DFT results

According to r²SCAN+rVV10, a cubic LiCl(100)/chalcopyrite CuBS<sub>2</sub>(101) stack has a W<sub>sep</sub> of 0.35 J/m², a minimum distance across the interface d<sub>min</sub> of 2.37 angstrom and an interface dipole of -1.43 eV.

According to r²SCAN+rVV10, a cubic CoGa(111)/rhombohedral RbHoO<sub>2</sub>(0001) stack (remark: this method failed a lab check: work of separation) has a W<sub>sep</sub> of 0.47 J/m².